{"compound": "atomic Cl adsorbed on Si-terminated PtSi(011) (axes b < a < c)", "method": "optB88-vdW//rev-vdW-DF2", "remark": "the same calculation in rev-vdW-DF2 missed its lab check", "energy of adsorption (negative = exothermic) [eV]": -3.79, "formation energy w.r.t. HCl(g) + H2(g) [eV]": -1.58}
{"compound": "a-Si3N4 surface bearing 4.3 NH2 groups and 4.3 NH groups per nm²", "system": "reaction Ru(tmm)(CO)3 → Ru(tmm)(CO)2* + CO (Ru(tmm)(CO)3 = tricarbonyl(trimethylenemethane)ruthenium) at a full inhibitor layer of benzenethiol (bound by PhSH + NH2* → C6H5S* + NH3; 3.4 per nm²), less one molecule per cell,, lateral cell area: 1.16 nm²", "method": "r2SCAN+rVV10", "remark": "an unconfirmed saddle; one patch of a glass that a learned potential made; the slab has a lower form", "net Bader charge of the reacting N atom at the TS [e]": -1.55, "net Bader charge of the reacting Ru atom at the TS [e]": 0.87, "net Bader charge of the reacting C atom at the TS [e]": 1.07}